First-principles data

| formula | space group | case | method | D(E) averaged from about 0.2 eV below to about 0.2 eV above EF [states/eV per atom] |
|---|---|---|---|---|
| MAX-phase GaTa2C | - | under uniaxial strain of +1.5% in the [1-100] direction | r2SCAN-L | 0.397 |
| LaYZn2Ga2 | P-3m1 | on the lattice of SrYZn2Ga2 | MS1 | 0.475 |